Calculated properties

O-deficient site (V_O) with 2 H added, close to the a-HfO₂/a-SiO₂ interface, depth in a-HfO₂ = 0.3 Å, relative to interface 1; HISS (remark: one site in one model; a lower structure may be missing; not checked against measurements); ΔE of the passivation reaction with H₂ molecules as reference, EF = midgap of a-HfO₂ (ΔE < 0 exothermic) -0.07 eV
CH₄ on the Si-terminated (110) surface of Mo₅Si₃; r2SCAN+rVV10//rev-vdW-DF2 (remark: the same calculation in rev-vdW-DF2 missed its lab check on binding energies); adsorption Gibbs free energy ΔG_ads(T, p) at T = 200 °C and p = 10 Pa, harmonic approximation 0.63 eV; adsorption Gibbs free energy ΔG_ads(T, p) at T = 300 °C and p = 10 Pa, harmonic approximation 0.78 eV; adsorption Gibbs free energy ΔG_ads(T, p) at T = 400 °C and p = 10 Pa, harmonic approximation 0.93 eV
gas-phase reaction SiH(CH₃)₃ + HCOOH → SiH(CH₃)₂(OCHO) + CH₄; CCSD(T)//ωB97X-D3(BJ); H(products) − H(reactants) at 298 K -103.6 kJ mol⁻¹
reaction (Cp)* → CHCHCHCHCH* on Ni/Si-terminated NiSi(111); r2SCAN+rVV10//rev-vdW-DF2 (remark: the same calculation in rev-vdW-DF2 missed its lab check); activation barrier relative to the adsorbed reactant 1.63 eV